Computed values

DFT-HSE06 run on H2AlCoO4 [Cm] (remark: doubtful: it includes the strain energy of another functional's geometry) finished: mixing enthalpy with respect to Cmc21 HCoO2 and Cmc21 HAlO2 = -3.411 meV/atom